TiRhPtAl in I-4m2, No. 119 was studied in r²SCAN, where its field gradient Vzz (Pt) equals -1.89 ×10²¹ V/m² and its field gradient's asymmetry (Pt) equals 0.00.